Calculated properties

crystal, case, method, remark, result
a-Si3N4 with 4.3 F/nm² and 4.3 NH/nm², "reaction F* + BuSH → SBu* + HF (BuSH = butanethiol), simulation cell cross-section 1.16 nm²", optB88-vdW//r2SCAN+rVV10, not checked against measurements; its edge-sharing tetrahedra may be unusually reactive; one patch of a glass that a learned potential made; the slab has a lower form, reaction energy (from the separated reactants to the adsorbed products) 0.18 eV; reaction energy (from the separated reactants to the separated products) 0.63 eV; desorption energy of the gaseous product 0.45 eV
reaction TiCpCl* → TiCl* + (Cp)* on Si-terminated TiSi(210) (axes b < c < a), -, RPBE//rev-vdW-DF2, this method puts whole depositions too far uphill, reaction energy (each species adsorbed separately) 1.41 eV
reaction Rh(hfac)(CO)2* + O* → Rh(CO)2* + CF3C(O)2CHC(CF3)O* on Rh(211), hfac: hexafluoroacetylacetonate, RPBE//rev-vdW-DF2, this method puts whole depositions too far uphill, reaction energy (each species adsorbed separately) 0.99 eV
the reaction CCHOH* → CCHO* + H* on Ir(111), -, rev-vdW-DF2, not checked against measurements, reaction energy (each species adsorbed separately) 0.27 eV